First-principles data

We ran LAK on monoclinic H$_4$SnP$_2$F$_2$ [C2/m] (under biaxial strain of -1% in the (001) plane) and found that its calculated band gap is 2.02 eV.

When trigonal KYTe$_2$ [P$\bar{3}$m1] is calculated with GGA-PBEsol, the B$_0$ is 30 GPa.

We ran LDA on cubic MgTl$_2$ZnF$_6$ [Fm$\bar{3}$m] and found that its electron effective mass is 0.44 mₑ.

We ran GGA-PBEsol on trigonal TaTi$_2$W$_3$C$_3$ [P3m1] and found that its lowest optical-branch frequency at the BZ center (negative for an imaginary mode) is 40.25 cm-1, its phonon-limited basal-plane resistivity at 300 K is 32.90 micro-ohm cm, its 300 K lattice-scattering resistivity along c is 37.11 micro-ohm cm, its electron-phonon interaction constant lambda is 0.665 and its mean free path of electrons at 300 K is 6.099 nm.